At the HSE06 ΔSCF on r2SCAN+rVV10 geometries level, a Cl atom (bonded to 2 Hf of the surface) of reacted SOCl2 (split into ClOS (on Hf and O) and Cl (on Hf)) on clean (-111)-oriented monoclinic HfO₂ surface (0.76 nm⁻² coverage) (remark: not checked against measurements; other products may be lower) shows an EB(Cl 2p3/2) − EB(Cl 2p3/2, Cl bonded to S in SOCl₂ gas) of -2.87 eV.
At the r²SCAN level, Hf diffusion by exchange with a vacancy in Ta₂N in P-31m (on the Ta sublattice, in a pair with one Ta vacancy) (remark: not checked against measurements; activation energies built on it missed their lab check) shows an activation energy for migration within the (001) plane of 3.72 eV, an upper bound on the migration barrier for three-dimensional diffusion of 4.40 eV and a highest saddle-point energy for solute jumps, relative to the most stable solute–vacancy pair of 3.72 eV.
According to LAK ΔSCF on r2SCAN geometries, an O atom (neighbours Ga at 1.87 Å (which has 4 O), Zn at 2.08 Å (4 O), In at 2.18 Å (6 O), In at 2.40 Å (6 O); 2.6 Å from the defect) at an O vacancy (charge +2; the missing O was bonded to 1 In and 2 Ga; nearest metals In at 2.4 Å, Ga at 2.4 Å, Zn at 2.7 Å, Zn at 2.8 Å and Zn at 3.0 Å) in amorphous multicomponent oxide with In, Ga and Zn cations in a mole ratio of 1:2:1 (remark: not checked against measurements; a learned potential made the glass; without the cell's charged background, about 0.2 eV higher per unit of positive charge) has an O 1s XPS binding energy shift vs. the mean over O atoms in the defect-free film of 0.07 eV.
At the r²SCAN level, an O atom (bonded to 2 Ga and 1 Zn; 3.62 Å from the defect) at an O vacancy (charge 0; the missing O was bonded to 3 Ga; nearest metals Ga at 1.6 Å, Ga at 1.7 Å, Ga at 2.4 Å, Zn at 3.0 Å and Zn at 3.4 Å) in a-Ga-Zn-O (cation ratio Ga:Zn = 1:1) (remark: such values missed their lab check; a learned potential made the glass) shows a ¹⁷O QCC (C_Q) of -3.25 MHz and a quadrupole asymmetry parameter η of 0.17.